A (010) slab of Cu$_{5}$Ni [#12] (t$_{film}$ = 7.5 Å) was studied in r2SCAN, where its work function equals 4.36 eV.

A (100) slab of BiAlNiPd [#31] (t$_{film}$ = 12.5 Å) was studied in PBE, where its work function equals 4.37 eV.

Within PBE, the (111) surface of L12 Ni3Mn [Pm-3m] (6.1 Å film) is found to have a work function of 4.82 eV.

The (11-20) surface of L11 PtCu [R-3m] (8.2 Å film) was studied in LDA, where its work function equals 5.27 eV.

A (100) slab of Al$_{3}$Cu$_{2}$Ir [#65] (t$_{film}$ = 4.2 Å) was studied in r2SCAN, where its work function equals 4.69 eV.

A (11$\bar{2}$0)-cut slab of AuPd (around 7 Å thick, {110} surface in the parent cubic setting, substitutional Pt on the outermost Pd sites) was studied in PBE, where its work function equals 5.07 eV.

Within PBEsol, a (110) slab of NbVO$_{4}$ [#109] (t$_{film}$ = 7.0 Å) is found to have a work function of 5.28 eV.

The (111) surface of Mg3Cd [Pm-3m] (7.5 Å film) was studied in PBE, where its work function equals 3.87 eV.